Compound; Space group; Method; Mean atomic volume [Å^3/atom]
PdCo6Fe; P3m1; r2SCAN meta-GGA; 11.5
Sc4YMg; P4/mmm; PET-OMat-S (machine-learned potential); 25.6
PdSr2Ba3; Immm; PET-OMat-S (machine-learned potential); 53.2
Pt8Mn; I4/mmm; PET-OMat-S (machine-learned potential); 15.4